PBEsol run on trigonal HfTa2NbN4 (P3m1), neutral antisite hafnium on the niobium sublattice (HfNb), 32-atom simulation cell, with respect to the elemental phases finished: defect formation energy = -1.11 eV
HSE06 run on tetragonal Zr8CN7 (P4/mmm), neutral nitrogen vacancy defect (VN) (site 2 of 4), 32-atom simulation cell, with respect to the elemental phases (remark: doubtful: it includes the strain energy of another functional's geometry) finished: defect formation energy = 3.49 eV
HSE06+D3(BJ) run on Bi3SbS3Te3 (Cm), neutral S vacancy (next to 3 Sb), 30-atom cell, from the pure elements (remark: doubtful: it includes the strain energy of another functional's geometry) finished: defect formation energy = 1.58 eV
PET-OMat-S (machine-learned potential) run on monoclinic CoTeBr (Cm), neutral tellurium vacancy defect (VTe), 36-atom simulation cell, with respect to the elemental phases (remark: doubtful: it includes the strain energy of another functional's geometry) finished: defect formation energy = 2.05 eV
PBEsol+D3(BJ) run on rhombohedral GaP (gallium phosphide) (R-3m), neutral interstitial hydrogen atom (H_i), supercell of 28 atoms, under phosphorus-rich conditions (remark: doubtful: it includes the strain energy of another functional's geometry) finished: defect formation energy = 1.52 eV
BEEF-vdW run on tetragonal SrAcFeO4 (I4mm), neutral interstitial hydrogen atom (H_i), 35-atom simulation cell, with respect to the elemental phases (remark: doubtful: it includes the strain energy of another functional's geometry) finished: defect formation energy = 0.64 eV
HSE06 run on trigonal SnGe2Te3 (P3m1), neutral germanium vacancy defect (VGe) (site 2 of 2), 24-atom simulation cell, with respect to the elemental phases (remark: doubtful: it includes the strain energy of another functional's geometry) finished: defect formation energy = 0.32 eV
PBEsol run on monoclinic Ga2Al5P5As2 (Cm), neutral antisite arsenic on the aluminum sublattice (AsAl) (site 2 of 5), 28-atom simulation cell, with respect to the elemental phases finished: defect formation energy = 2.58 eV